First-principles data

Crystal; Case; Functional; Remark; Activation energy relative to the separately adsorbed reactants [eV]
the reaction MoH2Cp2* + H* → MoH2(Cp)* + CpH* on Mo(111); -; optB88-vdW//rev-vdW-DF2; "the same calculation in rev-vdW-DF2 missed its lab check; an adsorbate's ring lies on the surface, and has nearly left its metal; the saddle is only one stage's, and another may be higher; the barrier may be far too high, as the path may not begin at the reactant's lowest pose; DFT didn't follow the whole path"; 1.91
conversion of surface-bound cyclo[C(CH2O)CHCHCHCH] to cyclo[C(CHO)CHCHCHCH] by O adatoms, with OH* as co-product, on Rh(100); -; r2SCAN+rVV10//rev-vdW-DF2; the same calculation in rev-vdW-DF2 missed its lab check; 1.41
the reaction Al(CH3CH(CH2)CH3)3F* + ZrF3* → Al(CH3CH(CH2)CH3)2F* + Zr(CH3CH(CH2)CH3)F3* on Al-terminated D023-ZrAl3(110); -; rev-vdW-DF2; "this method missed its lab check; the barrier may be too low, as DFT didn't follow the whole path"; 0.31
the reaction Ru(CO)5* + O* → Ru(CO)4* + CO2* on Ru(0001) precovered with 10.1 O per nm²; 1.59 nm² cell; RPBE//rev-vdW-DF2; "an adsorbed state may be short-lived; the path may rise further; only an estimate, as no saddle converged"; 2.04